{"formula": "Na3Sc2InS6", "sg": "C2/m", "xc": "LDA", "remark": "doubtful: it includes the strain energy of another functional's geometry", "mixing energy relative to NaInS2 and NaScS2 in the R-3m structure [meV per atom]": 22.31}